| Compound | System | Theory | Remark | Bader charge of Ru with the core hole (hole charge included) [e] | Spin moment on the ruthenium atom in the core-hole final state [μB] | Core-hole-induced increase in the adsorbate's Bader electron count (overestimates CT) |
|---|---|---|---|---|---|---|
| amorphous SiO2 with a surface OH density of 4.1 nm⁻² | Ru atom (bonded to 2 O of the surface) of the adsorbed product of the step O-H* + O-Ru(C5H5)* → (O)2Ru* + CpH (earlier: RuCp2 binds at O-H and loses Cp as CpH), surface concentration Γ = 0.69 nm⁻² | r2SCAN on r2SCAN+rVV10 geometries | one small patch, and a learned potential made the glass; the surface is metastable, as it has a lower form; the product may have lower forms; less sure, as electrons probably drifted into a level that the hole pulls down | 1.20 | 2.48 | 0.93 |